{"compound": "C10H10N2O3", "space_group": "P-1", "method": "r²SCAN+rVV10", "energy above the hull (EAH) [meV/atom]": 137, "cohesive energy [eV/atom]": 5.09, "calculated density [g/cm^3]": 1.63}
{"compound": "Nb₃RhN", "space_group": "No. 63", "method": "r²SCAN", "mean Bader atomic volume of niobium [Å^3]": 14.2, "mean Bader atomic volume of rhodium [Å^3]": 20.6, "mean Bader atomic volume of nitrogen [Å^3]": 10.0}